Formula  System  Functional  Remark  Result
wurtzite AlN doped with 33.3% La on the cation sites  (0001) film, +3% epitaxial strain, one Al<sub>32</sub>La<sub>16</sub>N<sub>48</sub> SQS supercell  HSE06 on r2SCAN+rVV10 geometries  this method missed its lab check  computed energy gap (counting any defect levels) 2.8 eV
clean Si(001)-(2×1) under −1.5% biaxial strain  reaction P (second layer) + Si (top layer) → P (top layer) + Si (second layer) (direct exchange between the top two layers; the two bonded atoms swap places directly, with no adatom or vacancy to help), 2.29 nm² slab cell  RPBE//r2SCAN+rVV10  not checked against measurements  ΔE<sub>rxn</sub> -0.62 eV; reaction energy to the product, at the best site found -0.67 eV